We ran PBE0-D3(BJ)//ωB97X-D3(BJ) on the gas-phase dissociative electron attachment e⁻ + SiMe2(vinyl) → SiMe2⁻ + C2H3 (remark: not checked against measurements) and found that its 0 K thermochemical limit for the reaction is 2.71 eV.
When hydrogen interstitial (H_i) in amorphous In-Zn oxide with In:Zn = 1:5 (simulation cell of 150 atoms, sample ID 1) is calculated with r2SCAN (remark: a learned potential made the glass; not checked against measurements; the RPA puts such levels lower in energy), the position of the (+1/-1) defect level below the bottom of the conduction band (energetically most favourable site for each charge, hydride centres only at -1) is -1.17 eV.
We ran rev-vdW-DF2//PBE0-D3(BJ) on the gas-phase reaction Al(N(CH3)2)2F → AlH(N(CH3)2)F + CH3NCH2 (remark: not checked against measurements) and found that its enthalpy change for the reaction at 298 K is 150.5 kJ mol⁻¹.
We ran LC-ωPBE-D3(BJ)/SMD//B3LYP-D4 on F⁻ attack on a Sn(OH)3-OSn(OH)3 cluster representing SnO2 with Sn–O bond rupture in aqueous medium (6 additional explicit water molecules, 1 M etchant, pathway in which the metal first binds the incoming group) (remark: this method missed its lab check; includes the metal's uptake of water; the metal may hold too few waters; forms with a further bridge, which can be much lower, were left out) and found that its ΔG(separated reactants → reactant complex) at 25 °C is -112.5 kJ mol⁻¹, its relative Gibbs energy of TS1 (Sn-F bond forming and H transfer, 25 °C, separated reactants taken as zero) is -69.3 kJ mol⁻¹, its free energy of intermediate 1 (bond not yet cleaved, new ligand other than water bound to the metal) at 25 °C with respect to the separated reactants is -134.4 kJ mol⁻¹, its relative Gibbs energy of TS2 (hydrogen transfer, 25 °C, separated reactants as zero) is -64.3 kJ mol⁻¹, its relative Gibbs energy ΔG of INT2 (bond uncleaved, incoming non-water group bound to the metal, 25 °C, separated reactants as zero) is -69.0 kJ mol⁻¹ and its Gibbs energy ΔG of the post-reactive complex relative to the reactants at infinite separation (25 °C) is -95.1 kJ mol⁻¹.
We ran LAK ΔSCF on r2SCAN geometries on a Ga atom (with a share of the trapped electrons; neighbours O at 1.89, 1.93 and 1.93 Å; nearest metal In at 2.64 Å; 3.13 Å from the defect) at interstitial H (charge -1; as a hydroxyl; nearest metals Ga at 2.4 Å, Zn at 2.6 Å, In at 2.8 Å, Ga at 3.1 Å and Zn at 3.3 Å) in glassy InGaZnO4 (remark: not checked against measurements; a learned potential made the glass; metals trap two of the electrons, and in HSE06 such forms are almost never as stable as charge +1; includes a lasting rearrangement of the glass; without the cell's charged background, about 0.2 eV higher per unit of positive charge) and found that its EB(Ga 2p) − ⟨EB(Ga 2p, defect-free film)⟩ is -0.20 eV.
We ran ωB97M-V//ωB97X-D3(BJ) on the FeBr(CO)2 + Br⁺ + 2e⁻ channel in the electron ionization of gas-phase FeBr2(CO)2 (remark: not checked against measurements; a ground state's spin is unsure) and found that its 0 K thermochemical limit for the reaction is 14.48 eV.
We ran LDA on Pca2₁ HfO2 with 12.5% Ce on the cation sites (ε_biax = +2%, (111) film, one Hf28Ce4O64 SQS, monodomain, axes: 1 long, 3 along P (P = 0 in fluorite)) (remark: not checked against measurements) and found that its second-order elastic constant C44 is 83 GPa, its second-order elastic constant C55 is 73 GPa and its second-order elastic constant C66 is 108 GPa.
We ran PBEsol on r2SCAN geometries on substitutional Ag solute on the Cd site at a coherent (111) twin boundary in CdTe [F-43m, No. 216] (rotational twin, defect charge q = -1) (remark: not checked against measurements) and found that its dopant segregation energy at the site closest to the fault plane, taken from the side of the polar fault with the lower dopant energy, negative values meaning segregation is favored is 0.009 eV and its dopant segregation energy at the most favorable site near the fault, taken from the side of the polar fault with the lower dopant energy, negative values meaning segregation is favored is 0.001 eV.
We ran ωB97M-V//ωB97X-D3(BJ) on the gas-phase ion-pair formation e⁻ + PH2Cl → PH2⁺ + Cl⁻ + e⁻ (remark: not checked against measurements) and found that its 0 K thermochemical limit for the reaction is 9.48 eV.
When the gas-phase reaction W(CH3)6 → W(CH3)5 + CH3 is calculated with RPBE//PBE0-D3(BJ), the enthalpy change for the reaction at 298 K is 114.2 kJ mol⁻¹.
When a vacancy of As next to a vacancy of Ga in zinc-blende GaAs [F-43m] (charge -1, spin 1/2, about Cs symmetry, nucleus: As with 4 Ga at 2.45 to 2.46 Å, 6.22 Å from the atom with the most spin) is calculated with HSE06 (remark: this charge is never the stable one; the isotropic part lacks core polarization; in a test radical the isotropic part was over 25% off the all-electron value), the isotropic part of the ⁷⁵As hyperfine interaction is 36.6 MHz and the ⁷⁵As dipolar hyperfine coupling A_dip (A∥ = A_iso + 2A_dip) is 4.97 MHz.
We ran HSE06 on interstitial O in a stack of monoclinic HfO2(010) sandwiched between Pt(111) electrodes (interface #1, 1.9 Å from the electrode's outermost atomic layer, 9.4×10¹³/cm²) (remark: one site in one model; run without spin) and found that its Bader electron transfer from the defect to the electrode is -0.91 and its charge state of the O atom by Bader charge partitioning is -1.18 e.
When a surface O atom (bonded to 4 Cu; 1.1 Å below the surface's top heavy atom; one of 4 alike) of bare Cu2O(111) is calculated with r2SCAN on r2SCAN+rVV10 geometries (remark: another termination may be more stable; the surface is metastable, as it has a lower form), the atoms-in-molecules (AIM) charge on O in the ground state is -1.09 e and the final-state Bader charge of O, including the core-hole charge is -0.74 e.
We ran HSE06 on r2SCAN geometries on an In atom (neighbours O at 2.05, 2.06, 2.14, 2.14 and 2.20 Å; nearest metal In at 3.23 Å; 2.59 Å from the defect) at an O vacancy (charge +2; the missing O was bonded to 3 In; nearest metals In at 2.1 Å, In at 2.2 Å, In at 2.6 Å, In at 2.7 Å and Zn at 3.6 Å) in amorphous oxide with a metal composition of In:Ga:Zn = 3:1:2 (remark: such values missed their lab check, which had only other elements; a learned potential made the glass) and found that its ¹¹⁵In quadrupolar coupling constant C_Q is 263 MHz and its quadrupole asymmetry parameter η is 0.15.
When the dissociation of gaseous TiF2Cl⁺ into TiFCl and F⁺ is calculated with ωB97M-V//ωB97X-D3(BJ) (remark: not checked against measurements), the E_diss at 0 K is 14.21 eV.
We ran r2SCAN+rVV10 on ferroelectric t-PbTiO3(001) (P4mm) between (001)-oriented aluminum plates with no voltage across them (17 cation planes thick, ending in PbO, fcc Al strained to fit the film, abrupt single-domain model) (remark: not checked against measurements; sensitive to the k-mesh; a band edge is near the Fermi level in r2SCAN+rVV10, so carriers may spill into the film) and found that its out-of-plane electric field in the film (negative when opposite to the polarization) is -1.2 MV/cm.
When the surface reaction Ta((CH3)3CN)(ads) → Ta(ads) + (CH3)3CN(ads) on Al3Ta(110) (Al termination) is calculated with harmonic transition-state theory on RPBE//rev-vdW-DF2 (remark: the saddle has no imaginary mode on a rigid slab; a much lower path may exist; an earlier saddle may be higher), the log₁₀ of the forward rate constant kf (s⁻¹) at 200 °C is -9.9, the log₁₀ of the forward rate constant kf (s⁻¹) at 300 °C is -6.2, the log₁₀ of the forward rate constant kf (s⁻¹) at 400 °C is -3.7 and the log₁₀(k_−1/s⁻¹), reverse step, per site with θ = 1 for each reacting adsorbate, T = 300 °C is 3.2.
We ran RPBE-D3//r2SCAN+rVV10 on Hf(MeCp)2Me(OMe) adsorbed on amorphous SiO2 with 4.1 F per nm² (coverage 0.69 per nm², intact) (remark: not checked against measurements; partly dissociated, with a bond stretched by over 18%; one small patch, and a learned potential made the glass; the surface is metastable, as it has a lower form) and found that its E_ads (negative for stable adsorption) is -0.46 eV.
We ran r2SCAN on a Si dangling bond (backed by three O) near the interface of SiO2 on Si(001) (model 4) (3.3 Å into the amorphous SiO2 from interface 1, total charge 0, reaction: Si• + H2 → Si-H + H) (remark: one path at one site in one model; the products have a lower arrangement; the same calculation in HSE06 missed its lab check) and found that its energy change from the isolated neutral dangling bond and gaseous H2 to the final state is 0.38 eV.
When the reaction NH2* + H* → NH3(g) (recombinative desorption) at two neighbouring top atoms (Ga-NH2 and Ga-H) on H-terminated GaN(0001) apart from the reaction site (H-covered to 0.75 monolayer, 1.05 nm² periodic surface cell) is calculated with r2SCAN+rVV10 (remark: not checked against measurements; the surface rearranged as it relaxed), the energy change of reaction, final state = separated products is 2.86 eV, the reaction energy with products still adsorbed is 1.17 eV and the desorption energy of the gaseous product is 1.69 eV.
We ran rev-vdW-DF2 on solid Si3NH9 (SMILES [SiH3]N([SiH3])[SiH3]) (molecular crystal, sp. gr. P-1, Z(primitive) = 2) and found that its mass per unit volume is 1.154 g/cm^3 and its lowest zone-centre optical phonon wavenumber is 40 cm^-1.
We ran ωB97M(2) with measured sublimation enthalpies on the reaction Ru(acac)2(CO)2(g) + 6 Zn(C2H5)2(g) → Ru(s) + 6 Zn(g) + 15 C2H4(g) + 6 CO(g) + 7 H2(g) (acac: acetylacetonate) (remark: the same calculation in ωB97M-V missed its lab check) and found that its ΔHr at 298 K is 19.34 eV.
We ran r2SCAN+rVV10 on brookite TiO2(100) (Pbca, free-standing slab, 6 cation layers) (HCl adsorbed on both surfaces at 1 per 28 Å² each, indexed to lattice parameters 9.2, 5.4 and 5.1 Å) (remark: not checked against measurements; sensitive to the arrangement of H; the k-mesh can miss a band edge) and found that its ionisation energy I (mean of top and bottom faces) is 8.46 eV, its electron affinity χ (two-surface average) is 5.79 eV and its calculated bandgap energy (counting any surface states) is 2.68 eV.
When PRhTa [Pnma, No. 62] (r²SCAN meta-GGA geometry, axes labelled c, a, b from longest to shortest) is calculated with HSE06, the ballistic conductance per unit area across the (111) plane is 0.455 ×10¹⁵ S/m².
When CH3CH2C on Si-terminated NiSi2(111) is calculated with r2SCAN+rVV10//rev-vdW-DF2 (remark: the same calculation in rev-vdW-DF2 missed its lab check), the ΔEf [CH4(g)/H2(g) reference] is 3.48 eV.
We ran RPBE on rescaled r2SCAN geometries on the V_Ir–P complex in AlIr [Pm-3m, No. 221] (P adjacent to 8 Al and 6 Ir, including the cost of creating the Ir vacancy, relative to gas-phase P2 and pure iridium) (remark: not checked against measurements; the real crystal is probably full of vacancies, unlike this ideal one) and found that its solution energy without ZPE correction is 2.46 eV and its ΔE_sol (with r2SCAN ZPE correction) is 2.48 eV.
We ran r2SCAN on cleavage fracture on (111) planes in CaF2 [Fm-3m, No. 225] (CaF2 prototype, two F-terminated surfaces, initial interplanar distance 1.57 Å at the cleavage plane) and found that its decohesion stress at 0.15 Å opening without atomic relaxation is 6.57 GPa, its decohesion stress at 0.3 Å opening without atomic relaxation is 8.82 GPa, its decohesion stress at 0.36 Å opening without atomic relaxation is 8.92 GPa, its decohesion stress at 0.45 Å opening without atomic relaxation is 8.76 GPa, its decohesion stress at 0.6 Å opening without atomic relaxation is 7.97 GPa and its decohesion stress at 0.8 Å opening without atomic relaxation is 6.40 GPa.
We ran r2SCAN-D4//ωB97X-D3(BJ) on the gas-phase dissociative ionization e⁻ + MeN=CH2 → H2CN + CH3⁺ + 2 e⁻ (parent molecule: N-methylmethanimine) and found that its 0 K thermochemical limit for the reaction is 12.90 eV.
When a pair of neutral Mo and W atoms in vacuum (lowest electronic state found, relative to the separated-atom limit) is calculated with scalar-relativistic PBE0 (remark: not checked against measurements), the pair interaction energy at an interatomic distance of 0.8 Å is 617.0 eV, the pair interaction energy at an interatomic distance of 0.9 Å is 363.0 eV and the pair interaction energy at an interatomic distance of 1 Å is 214.6 eV.
When the Te(NH2) + Cl⁺ + 2e⁻ channel in the electron ionization of gas-phase TeCl(NH2) is calculated with CCSD(T)//ωB97X-D3(BJ) (remark: not checked against measurements), the 0 K thermochemical limit for the reaction is 15.65 eV.
We ran rev-vdW-DF2 on the AlRh (211) surface [Pm-3m, No. 221] (remark: not checked against measurements) and found that its work function Φ is 4.64 eV.
We ran RPBE on rescaled r2SCAN geometries on a self-supporting film (orientation (001), thickness 1.7 nm) of Si2Ti [Fddd, No. 70] (a < b < c setting, 8 atomic layers thick, ordered H adlayer on the top surface at 5.1 atoms/nm², T = 300 K, transport along [100]) (remark: not checked against measurements) and found that its width-normalised Sharvin conductance GSh/W is 10.6 G₀/nm, its Sharvin conductance per unit area is 0.476 ×10¹⁵ S/m², its Sharvin conductance per unit area relative to the bulk value is 0.721, its bulk-normalized conductivity (CRTA, same τ as bulk) is 0.517 and its ballistic conductance normalized to the clean-film value in the same crystallographic direction is 0.895.